First-principles data

Task: estimate the DFT-PBEsol result for perovskite BaZrO3 with 1 Zr for Ba and 1 Ba vacancy in 8 formula units (lowest arrangement found, stress-free, space group Pmm2, pseudocubic axes a ≤ b ≤ c, single domain at 0 K and fixed strain) (remark: the same calculation in r2SCAN+rVV10 missed its lab check; the cell is polar, so this may be a frozen ferroelectric's response).
Answer: Tr(ε_static)/3 35.2, a-axis static dielectric constant 31.5, b-axis static k value 37.5 and c-axis static κ 36.6

Task: estimate the DFT (LDA) result for rock-salt MgO with 2 Ga for Mg and 2 Li for Mg in 16 formula units (lowest arrangement found, stress-free, space group P4/mmm, pseudocubic axes a ≤ b ≤ c, single domain at 0 K and fixed strain) (remark: the same calculation in r2SCAN+rVV10 missed its lab check; r2SCAN+rVV10 misses the rise in permittivity seen in real (Be,Mg)O films).
Answer: Tr(ε_static)/3 11.8, a-axis static dielectric constant 12.9, b-axis static k value 11.2 and c-axis static κ 11.2

Q: What does hybrid DFT (HSE06) give for polar orthorhombic (Pca21) Hf0.25Zr0.75O2 with Ti on 6.25% of the cation sites (stress-free, one quasi-random Zr23Hf7Ti2O64 cell)?
A: The one third of the trace of the static dielectric tensor at fixed strain is 26.1, the static dielectric constant along the long a axis at fixed strain is 21.7, the static dielectric constant along b at fixed strain is 28.0 and the static dielectric constant along the polar c axis at fixed strain is 28.6.

Q: What does DFT-PBEsol give for rutile TiO2 with 1 Nd for Ti and 1 Ta for Ti in 16 formula units (lowest arrangement found, stress-free, space group Cm, the ideal rutile cell's axes a ≤ b, single domain at 0 K and fixed strain) (remark: the same calculation in r2SCAN+rVV10 missed its lab check; the rutile cell is partly reconstructed; the rutile cell can't hold a distortion that may lower it; the cell is polar, so this may be a frozen ferroelectric's response; undoped rutile TiO2 comes out much too soft)?
A: The Tr(ε_static)/3 is 192, the a-axis static dielectric constant is 198, the b-axis static k value is 198 and the c-axis static κ is 179.

Q: What does DFT (r2SCAN) give for polar orthorhombic (Pca21) ZrO2 with La on 6.25% of the cation sites and Cl on 3.12% of the anion sites (stress-free, one quasi-random Zr30La2O62Cl2 cell)?
A: The one third of the trace of the static dielectric tensor at fixed strain is 27.4, the static dielectric constant along the long a axis at fixed strain is 23.4, the static dielectric constant along b at fixed strain is 29.3 and the static dielectric constant along the polar c axis at fixed strain is 29.5.

Q: What does r2SCAN+rVV10 with PBEsol's Born charges and ε∞ give for a (100) superlattice of anatase TiO2 and SnO2 (2 and 1 cation planes in turn, stress-free, space group Imma, the ideal anatase cell's axes, single domain at 0 K and fixed strain) (remark: this method missed its lab check)?
A: The Tr(ε_static)/3 is 38.2, the out-of-plane εs is 37.6, the a-axis static dielectric constant is 37.6, the b-axis static k value is 56.7 and the c-axis static κ is 20.2.

Q: What does hybrid DFT (HSE06) give for polar orthorhombic Hf0.5Zr0.5O2 (space group 29) with cation-site Ho at 18.8% and compensating O vacancies on 4.69% of the O sublattice (stress-free, one quasi-random Hf13Zr13Ho6O61 cell) (remark: the polar phase is strongly distorted; a more distorted form of the stress-free polar phase is lower)?
A: The one third of the trace of the static dielectric tensor at fixed strain is 24.3, the static dielectric constant along the long a axis at fixed strain is 21.1, the static dielectric constant along b at fixed strain is 23.5 and the static dielectric constant along the polar c axis at fixed strain is 28.4.

Task: estimate the DFT-PBEsol result for t-ZrO2:Nd (P42/nmc) with 6.25% Nd on the cation sublattice and 1.56% charge-compensating V_O on the O sublattice (clamped to the polar phase's (111) plane at -2% biaxial strain, in its own lowest orientation, one quasi-random Zr30Nd2O63 cell) (remark: the same calculation in r2SCAN+rVV10 missed its lab check; the tetragonal cell is distorted, and is tetragonal only on average).
Answer: one third of the trace of the static dielectric tensor at fixed strain 49.8, clamped static out-of-plane κ for a fourfold axis about 55° to the film normal 72.2, lowest principal static κ at fixed strain 26.2, ε2^S (static, ε1^S ≤ ε2^S ≤ ε3^S, principal values) 34.3 and largest eigenvalue of the static dielectric tensor at fixed strain 88.7

Q: What does DFT (LDA) give for t-HfO2:Pr (P42/nmc) with 18.8% Pr on the cation sublattice and 4.69% charge-compensating V_O on the O sublattice (stress-free, one quasi-random Hf26Pr6O61 cell) (remark: the same calculation in r2SCAN+rVV10 missed its lab check; the tetragonal cell is distorted, and is tetragonal only on average; nearer to cubic than to tetragonal)?
A: The one third of the trace of the static dielectric tensor at fixed strain is 28.4, the lowest principal static κ at fixed strain is 24.1, the ε2^S (static, ε1^S ≤ ε2^S ≤ ε3^S, principal values) is 28.0 and the largest eigenvalue of the static dielectric tensor at fixed strain is 33.1.

Task: estimate the r2SCAN+rVV10 result for monoclinic (P21/c) Hf0.5Zr0.5O2 with Ga on 9.38% of the cation sites and P on 9.38% of the cation sites (stress-free, one quasi-random Hf13Zr13Ga3P3O64 cell).
Answer: one third of the trace of the static dielectric tensor at fixed strain 17.9, lowest principal static κ at fixed strain 15.3, ε2^S (static, ε1^S ≤ ε2^S ≤ ε3^S, principal values) 17.1 and largest eigenvalue of the static dielectric tensor at fixed strain 21.3

Task: estimate the r2SCAN+rVV10 result for tetragonal P42/nmc Hf0.5Zr0.5O2 co-doped with La on 6.25% of cation sites and Cl on 3.12% of anion sites (stress-free, one quasi-random Hf15Zr15La2O62Cl2 cell) (remark: this method missed its lab check; the tetragonal cell is distorted, and is tetragonal only on average).
Answer: one third of the trace of the static dielectric tensor at fixed strain 31.4, lowest principal static κ at fixed strain 23.4, ε2^S (static, ε1^S ≤ ε2^S ≤ ε3^S, principal values) 28.7 and largest eigenvalue of the static dielectric tensor at fixed strain 42.0

Task: estimate the r2SCAN+rVV10 result for tetragonal P42/nmc Hf0.5Zr0.5O2 co-doped with La on 3.12% of cation sites and H on 1.56% of anion sites (stress-free, one quasi-random Zr16Hf15LaO63H cell) (remark: this method missed its lab check).
Answer: one third of the trace of the static dielectric tensor at fixed strain 57.2, lowest principal static κ at fixed strain 18.8, ε2^S (static, ε1^S ≤ ε2^S ≤ ε3^S, principal values) 68.9 and largest eigenvalue of the static dielectric tensor at fixed strain 84.0